Computed values

Calculations on WCl5 adsorbed on β-Si3N4(0001) with 6.0 F and 6.0 NH per nm² (coverage 0.67 per nm², intact) with r²SCAN+rVV10 yield a shortest W(adsorbate)-F(surface) bond length of 2.36 Å, a shortest H-bond distance r(H···Cl), surface N-H donor of 2.59 Å and a largest W-Cl bond length change, adsorbed minus free molecule of 0.096 Å.